{"formula": "AlGa2P3", "sg": "Cmc21", "case": "(100) surface, 17.5 Å film", "xc": "rSCAN", "ionization potential [eV]": 5.8}
{"formula": "Zn3SO2", "sg": "Cmc21", "case": "(110) surface plane, 5.2 Å film", "xc": "PBE", "surface energy [J/m²]": 0.5}
{"formula": "lutetium scandium yttrium oxide (LuScY2O6)", "sg": "Cm", "xc": "r2SCAN+D3(BJ)", "remark": "doubtful", "hole mass (harmonic mean over directions) [m_e]": 1.410}
{"formula": "Al2O3", "sg": "R3m", "xc": "PBEsol", "computed widest gap near the Fermi level [eV]": 3.925, "computed gap between filled and empty levels [eV]": 3.925, "expt.": "Al2O3 (phase not stated): band gap 8.8 eV"}
{"formula": "tantalum oxide (Ta2O5)", "sg": "Cmmm", "case": "(010) surface plane, 6.5 Å film", "xc": "PBE", "ionization potential [eV]": 5.6}
{"formula": "costibite CoSbS", "sg": "Pmn21", "case": "neutral S-on-Sb antisite, 24-atom cell", "xc": "PBEsol", "mean outward shift of the defect site's first shell of neighbours [Å]": -0.138, "largest shift of a host atom [Å]": 0.215}
{"formula": "Cd3Zn2S3Se2", "sg": "R3m", "case": "(11-20) surface, 4.1 Å film", "xc": "PBE", "remark": "doubtful: it includes the strain energy of another functional's geometry", "surface energy [J/m²]": 0.3}
{"formula": "2H-CuAlO2", "sg": "P63/mmc", "case": "neutral Al vacancy, 32-atom cell", "xc": "PBEsol", "largest spin moment on one atom [μB]": 0.240}